Crystal, Method, Result
orthorhombic PbZrO3(100) with a rhombohedral Ba3V2O8(01-12) overlayer, r2SCAN+rVV10, ideal work of separation (W_sep) 0.86 J m-2; shortest interfacial contact distance 2.05 Å; interface dipole -0.06 eV
tetragonal Cu2ZnGeS4(110) with a tetragonal CdZnTe2(100) [zincblende (110)] overlayer, r2SCAN+rVV10, ideal work of separation (W_sep) 0.69 J m-2; shortest interfacial contact distance 2.47 Å; interface dipole -0.13 eV
F-43m InAs(110) on Fd-3m CoCr2O4(110), r2SCAN+rVV10, ideal work of separation (W_sep) 1.26 J m-2; shortest interfacial contact distance 2.14 Å; interface dipole -0.12 eV
Pbcn W2C(010) on Pm-3m LaZn(111), r2SCAN+rVV10, ideal work of separation (W_sep) 3.81 J m-2; shortest interfacial contact distance 2.09 Å; contact potential difference 1.31 eV